DFT results

compound	space group	functional	density [g/cm^3]	decomposition energy ΔEd (compound minus competing phases) [meV/atom]	cohesive energy per atom [eV atom⁻¹]
BaTi(BO3)2	R-3c	r2SCAN+rVV10	4.24	7	6.78